Simulation summary

Task: estimate the r²SCAN result for C on In's site at the In core of the 90° Shockley partial in InP [F-43m] (Burgers vector 1/6⟨112⟩, line along ⟨110⟩, glide plane (111), core structure: glide set, with the double-period reconstruction, one defect per 16.7 Å of line).
Answer: d<sub>NN</sub>(C) at the dislocation core, q = +2 1.81 Å, Loewdin partial charge of the carbon atom at the dislocation core, for overall defect charge +2 -0.55 e, Hirshfeld μ(C), core site, charge state +2 0.34 Bohr magnetons, distance of the lowest-energy site from the dislocation core centre, charge state +2 1.2 Å and ΔV/V (Voronoi) of its most favorable site in the clean core (q = +2) 4.5 %